Simulation summary

rev-vdW-DF2//r2SCAN+rVV10 run on clean Si(001)-(2×1), reaction SiH4(g) → SiH3* + H* (dissociative adsorption) at the two atoms of one dimer (bare Si and bare Si), surface cell area 2.36 nm² (remark: not checked against measurements) finished: energy of adsorption before reaction, with negative values for bound states = -0.36 eV, ΔE_rxn from the separated reactants to the product = -1.99 eV
r2SCAN+rVV10 run on α-cristobalite SiO2(101) with 4.9 single silanols per nm², reaction O-Si(SiCl3)Cl2* + H2O → O-Si(SiCl3)Cl(OH)* + HCl (co-reactant's ligand exchange; following O-H* + Si2Cl6 → O-Si(SiCl3)Cl2* + HCl; the grafted Si is bonded to one O of the surface; SiCl3 = trichlorosilyl), 1.63 nm² cell (remark: not checked against measurements) finished: energy of adsorption before reaction, with negative values for bound states = -0.66 eV, energy of the separated products relative to the separated reactants = -0.29 eV, reaction energy ΔE, separated reactants → adsorbed products (before desorption) = -0.74 eV, desorption energy of the gas-phase product = 0.44 eV
HSE06-D3(BJ)//r2SCAN+rVV10 run on Si(001) surface with a 2×1 surface unit cell and Cl termination, reaction GeH4(g) + Cl* → H* + GeH3Cl(g) (exchange with a surface group; the two bonds swap partners) at a surface Ge atom next to Ge, surface cell area 2.36 nm² (remark: not checked against measurements) finished: energy of adsorption before reaction, with negative values for bound states = -0.19 eV, energy of the separated products relative to the separated reactants = 0.03 eV, reaction energy ΔE, separated reactants → adsorbed products (before desorption) = -0.02 eV, desorption energy of the gas-phase product = 0.05 eV
ωB97M-V//r2SCAN+rVV10 run on germanium (100)-(2×1) surface, dimer dangling bonds each saturated by one H, reaction Ge-H* + Hf(NEtMe)4 → Ge-Hf(NEtMe)3* + HNEtMe (ligand exchange on a hydrogen-ended surface), surface cell area 1.28 nm² (remark: not checked against measurements) finished: energy of adsorption before reaction, with negative values for bound states = -1.00 eV, energy of the separated products relative to the separated reactants = -0.64 eV, reaction energy ΔE, separated reactants → adsorbed products (before desorption) = -1.15 eV, desorption energy of the gas-phase product = 0.51 eV